Computed values

Compound; System; Functional; Remark; Nonradiative electron capture barrier in the Marcus approximation, charge state -1 before capture [eV]
4H-carborundum; vacancy-F pair (V_Si–F_i), quasi-cubic Si site, spin moment 2 μB in charge state -1 and 1 μB in charge state -2; DD-r²SCAN; "the spin is unsure; such barriers missed their lab check, and real ones can be far lower"; 0.13